{"formula": "α-cristobalite SiO2(101) with 4.9 single silanols per nm²", "case": "reaction O-WF5* + glycol → O-WF4(OCH2CH2OH)* + HF (co-reactant's ligand exchange; following O-H* + WF6 → O-WF5* + HF; the grafted W is bonded to one O of the surface), 1.63 nm² cell", "xc": "r²SCAN+rVV10", "ZPVE correction to ΔE‡ referenced to the adsorbed reactants [eV]": -0.07, "zero-point energy of the transition state relative to that of the isolated reactants [eV]": 0.00, "ΔE_ZPE for reactant adsorption before reaction [eV]": 0.08, "zero-point energy correction to the reaction energy (separated reactants to separated products) [eV]": -0.04}